First-principles data

At the r2SCAN with semicore states level, an O atom (bonded to 1 Ga and 2 Zn at 1.82 to 1.93 Å) in Ga-Zn-O in the amorphous phase (Ga:Zn at. ratio 1:2) (defect-free quenched configuration #7) (remark: such values missed their lab check; a learned potential made the glass) shows a quadrupole coupling C_Q of ¹⁷O of 5.05 MHz.
According to r2SCAN+rVV10 on rescaled r2SCAN geometries, P trapped at a vacancy of Hf in HfN (space group Fm-3m) (remark: not checked against measurements; the small cell strains the interstitial, raising its energy) has a log10 of the vacancies per host atom needed to trap half of the P (100 °C) of -35.8, a log10 of the vacancies per host atom needed to trap half of the P (400 °C) of -20.1 and a log10 of the vacancies per host atom needed to trap half of the P (800 °C) of -12.9.
According to HSE06 (relaxed in HSE06), amorphous gallium zinc oxide (2:1 Ga:Zn) with one O replaced by N (average over sites) (remark: a learned potential made the glass; not checked against measurements, and a related check on crystals missed) has an effective correlation energy U of 0.09 eV.
According to optB88-vdW//rev-vdW-DF2, the reaction Ru(acac)2(CO)2* + H* → Ru(acac)(CO)2* + Hacac* on Al-terminated RuAl(100) (Hacac: acetylacetone (enol), acac: acetylacetonate) (remark: the same calculation in rev-vdW-DF2 missed its lab check; the barrier may be too low, as DFT didn't follow the whole path; the barrier may be far too high, as the path may not begin at the reactant's lowest pose; only an estimate, as no saddle converged) has an activation barrier from the separately adsorbed reactants of 1.88 eV.